Calculated properties

Within PBE, Cs$_4$TiSnCl$_{12}$ in P4/mmm (remark: doubtful) is found to have a hole mass (harmonic mean over directions) of 3.113 m_e.

Within PBEsol, Cs$_3$LuI$_3$Br$_3$ in R3m (at 1 gigapascals) is found to have a hole mass (harmonic mean over directions) of 1.380 m_e.

Bi$_2$OSBr$_2$ in P$\bar{4}$m2 was studied in rev-vdW-DF2 (remark: doubtful), where its hole mass (harmonic mean over directions) equals 0.738 m_e.

Al$_2$TaNbO$_8$ in Cm (under biaxial strain of -1.5% in the (001) plane) was studied in PBE, where its hole mass (harmonic mean over directions) equals 2.815 m_e, its energy relative to the unstrained cell equals 6.866 meV/atom and its mean in-plane stress, positive in tension equals -5.875 GPa.

cubic double perovskite Sr$_2$GaSbO$_6$ (under biaxial strain of +1% in the (110) plane) was studied in PBEsol (remark: doubtful), where its hole mass (harmonic mean over directions) equals 0.964 m_e.

ordered Ti$_{0.5}$Zr$_{0.5}$O$_2$ in Cmmm was studied in LDA, where its hole mass (harmonic mean over directions) equals 1.934 m_e.

A sheet of ZrSn$_3$S$_8$ (-1.2% equibiaxial in-plane strain) was studied in PBEsol, where its hole mass (harmonic mean over directions) equals 0.336 m_e, its energy relative to the unstrained cell equals 3.206 meV/atom and its mean in-plane stress, positive in tension equals -1.106 N/m.

Within PBE, KLiNb$_2$O$_6$ in R3m (under biaxial strain of -0.8% in the (0001) plane) (remark: doubtful) is found to have a hole mass (harmonic mean over directions) of 2.212 m_e.

LiLaHfZrO$_6$ in I$\bar{4}$ was studied in PBE, where its hole mass (harmonic mean over directions) equals 1.163 m_e.

Within LDA, Al$_2$NCl in Pmn2$_1$ is found to have a hole mass (harmonic mean over directions) of 0.372 m_e.

Y5InN6 in P2/m was studied in r2SCAN, where its hole mass (harmonic mean over directions) equals 0.452 m_e.

ordered Sn$_{0.25}$Si$_{0.75}$O$_2$ in Immm was studied in PBE+D3, where its hole mass (harmonic mean over directions) equals 1.460 m_e.

Within AM05, AlBN2 in P3m1 (at 4 GPa) is found to have a hole mass (harmonic mean over directions) of 0.861 m_e.

Within GLLB-SC, a sheet of PtZrTiS$_6$ (+3% equibiaxial in-plane strain) is found to have a hole mass (harmonic mean over directions) of 0.484 m_e.

Within PBEsol, ordered GaP$_{0.5}$As$_{0.5}$ in P$\bar{4}$m2 (under biaxial strain of +1% in the (100) plane) is found to have a hole mass (harmonic mean over directions) of 0.132 m_e, an energy relative to the unstrained cell of 2.207 meV/atom and a mean in-plane stress, positive in tension of 1.639 GPa.

Zn3SiGe2N6 in C2/m was studied in LDA (remark: doubtful), where its hole mass (harmonic mean over directions) equals 0.638 m_e.

low quartz (silica) (under biaxial strain of -1% in the (0001) plane) was studied in r2SCAN (remark: doubtful), where its hole mass (harmonic mean over directions) equals 3.309 m_e.

zinc silicon nitride in R3m was studied in PBE, where its hole mass (harmonic mean over directions) equals 0.532 m_e, its shear modulus (Hill average) equals 90.25 GPa, its Young's modulus (Hill average) equals 229.6 GPa, its elastic constant C11 equals 313.4 GPa and its elastic constant C12 equals 109.9 GPa.

WMo$_3$S$_3$Te$_5$ in Pm (at 3 gigapascals) was studied in GLLB-SC, where its hole mass (harmonic mean over directions) equals 2.180 m_e.

Within LDA, BaAl$_2$TiO$_6$ in P4/mmm is found to have a hole mass (harmonic mean over directions) of 1.764 m_e.

ordered Ge$_{2.5}$Si$_{0.5}$N$_4$ in F$\bar{4}$3m (+4.5% strain applied along the [111] axis) was studied in PBEsol (remark: doubtful), where its hole mass (harmonic mean over directions) equals 1.099 m_e.

Within PBE, MgAl$_2$ZrO$_6$ in P4/mmm is found to have a hole mass (harmonic mean over directions) of 0.884 m_e.

Mg$_2$SnSiO$_6$ in R3 was studied in PBEsol+U (remark: doubtful), where its hole mass (harmonic mean over directions) equals 2.086 m_e.

Within PBE+D3, SnGeSi$_4$N$_8$ in Pm (-2.4% strain applied along the [100] axis) is found to have a hole mass (harmonic mean over directions) of 1.458 m_e.

Mg$_3$NiO$_4$ in Pm$\bar{3}$m was studied in PBEsol (remark: doubtful), where its hole mass (harmonic mean over directions) equals 0.796 m_e.

Within WC, cotunnite (PbCl2) in Pnma (+3.6% biaxial strain in the (010) plane) (remark: doubtful) is found to have a hole mass (harmonic mean over directions) of 2.120 m_e.

A sheet of W3S4Se2 was studied in r2SCAN (remark: doubtful), where its hole mass (harmonic mean over directions) equals 0.416 m_e.

InGaAlP$_3$ in P3m1 (under biaxial strain of +2.25% in the (11$\bar{2}$0) plane) was studied in PBEsol, where its hole mass (harmonic mean over directions) equals 0.253 m_e, its energy relative to the unstrained cell equals 10.66 meV/atom and its mean in-plane stress, positive in tension equals 3.450 GPa.

Within LDA, 3C-SiC in F-43m is found to have a hole mass (harmonic mean over directions) of 0.505 m_e. In experiments on SiC (F-43m), the hole mass is 0.45 m_e (3C).

Zr5S7Se3 in P3m1 was studied in r2SCAN+D3(BJ) (remark: doubtful: the gap is so narrow that the bands may be inverted), where its hole mass (harmonic mean over directions) equals 0.279 m_e.

Within PBE, RbKCd$_2$F$_6$ in Fm$\bar{3}$m (remark: doubtful) is found to have a hole mass (harmonic mean over directions) of 0.966 m_e.

Within r2SCAN, Rh2O3(II)-type alumina is found to have a hole mass (harmonic mean over directions) of 1.065 m_e.